Calculated properties

interstitial B at the Σ5 (310)[001] symmetric tilt grain boundary in bcc Mo, 52-site bicrystal (narrowest width 5.2 Å, GBs 13 Å apart) with one B per 0.31 nm² of GB, stretched normal to the GB plane at 0 K with the lateral cell vectors frozen by DFT-PBEsol (remark: not checked against measurements; too small to tell from the scatter between runs) → gain in theoretical tensile strength over the clean boundary (negative if weakened) 6.9 %